DFT results

* MoWS2Te2 (P-3m1), neutral V_Te (site 2 of 2), 48-atom cell: optB88-vdW calculated HOMO-LUMO energy gap ΔEHL 0.000 eV